First-principles data

Formula  Space group  Case  Functional  Result  experiment
AuKCsSb  P2₁/m  at 2 GPa  r2SCAN  lattice constant a 6.188 Å; lattice constant b 6.513 Å; lattice constant c 7.263 Å; density 5.887 g/cm³; mean distance to the nearest neighbour 3.109 Å; mean distance from the Sb site to its 2 nearest neighbours 2.646 Å  -
MgTe  R-3m  -  r2SCAN+D3(BJ)  lattice constant a 4.618 Å; lattice constant c 21.32 Å; density 3.845 g/cm³; mean distance to the nearest neighbour 2.779 Å  MgTe (hexagonal, P63mc): density 3.86 g/cm³
NiCu₂Y₆Mg₃  Cmmm  -1% biaxial strain in the (010) plane  r2SCAN  lattice constant a 4.870 Å; lattice constant b 14.89 Å; lattice constant c 7.899 Å; density 4.593 g/cm³; mean distance to the nearest neighbour 3.040 Å; shortest distance from Ni to its first shell of neighbours 2.924 Å  -
Ag2ZnSnS4  I-42m  -  PBEsol  lattice constant a 5.473 Å; lattice constant c 11.88 Å; density 4.928 g/cm³; mean distance to the nearest neighbour 2.392 Å  a = 5.786, c = 10.829 Å (pirquitasite, stannite type); Ag2ZnSnS4 (pirquitasite, I-4): density 4.822 g/cm³ (calculated from X-ray cell, X-ray diffraction)
Pt₅Ta  C2/m  -3% biaxial strain in the (001) plane  r2SCAN  lattice constant a 8.719 Å; lattice constant b 3.781 Å; lattice constant c 5.812 Å; density 21.06 g/cm³; mean distance to the nearest neighbour 2.707 Å; shortest distance from Pt to its first shell of neighbours 2.695 Å  -
NiPdW  Cmcm  -  r2SCAN  lattice constant a 2.684 Å; lattice constant b 13.97 Å; lattice constant c 4.310 Å; density 14.34 g/cm³; mean distance to the nearest neighbour 2.568 Å  -
Cr₂S₃Se  P3m1  -  r2SCAN+D3(BJ)  lattice constant a 3.072 Å; lattice constant c 12.40 Å; density 4.575 g/cm³; mean distance to the nearest neighbour 2.300 Å; shortest distance from Cr to its first shell of neighbours 2.273 Å; longest distance from Cr to its first shell of neighbours 2.393 Å  -
C₅P₄  R3c  -  r2SCAN+D3(BJ)  lattice constant a 9.955 Å; lattice constant c 13.58 Å; density 1.573 g/cm³; mean distance to the nearest neighbour 1.509 Å; shortest distance from P to its first shell of neighbours 1.544 Å; longest distance from P to its first shell of neighbours 1.544 Å  -